* MgZn4O5 in R-3m, #166, -1.5% equibiaxial strain in (0001): rigid-ion Morse (force field) cell volume per atom 9.0 Å³/atom
* Ga3AlP4 in Amm2, #38: GW (G0W0 from PBE) calculated band gap 2.13 eV
* barium aluminum tantalate in P4/mmm, #123: SCAN (remark: doubtful: it includes the strain energy of another functional's geometry) formation energy from the elements -3.31 eV/atom
* InAlO3 in R3: SevenNet-0+D3(BJ) (machine-learned potential) bulk modulus K 179 GPa
* α-zirconium monosilicide in Pnma, #62: PBE longest Si bond length in the first coordination shell 2.931 angstrom
* cobalt mononitride in F-43m, #216: PET-OMAD-S (machine-learned potential) (remark: without LO-TO splitting) maximum zone-center phonon frequency (no LO-TO splitting) 622 1/cm
* Ni5CuBi2 in Amm2, #38: PBE calculated density 10.98 g/cm^3, mean NN distance 2.563 angstrom, lattice parameter a 4.249 angstrom, b 5.531 angstrom, average distance from the Bi site to its 12 nearest neighbors 2.806 angstrom
* HfW2MoN4 in P-6m2, #187, uniaxial strain ε = +0.5% along [0001]: PBEsol cell volume per atom 10.3 Å³/atom
* RbAsF6 in R-3: PBE (remark: without LO-TO splitting) maximum zone-center phonon frequency (no LO-TO splitting) 646 1/cm
* Cu2In2SnSb in P-4m2, #115, +1.5% equibiaxial strain in (001): PBEsol lattice parameter a 4.568 angstrom, c lattice constant 6.253 angstrom, calculated density 7.601 g/cm^3, mean NN distance 2.765 angstrom, shortest center-to-vertex distance in the In coordination polyhedron 2.775 angstrom, longest In bond length in the first coordination shell 2.775 angstrom
* PbFCl-type calcium hydride bromide, -1% equibiaxial strain in (001): r2SCAN+D3(BJ) strain-induced change in total energy 0.918 meV atom⁻¹, average in-plane normal stress (+ tensile, − compressive) -0.778 GPa
* BaSrMn2O6 in P-6m2, #187: LDA (remark: not the ground state) calculated band gap 0.00 eV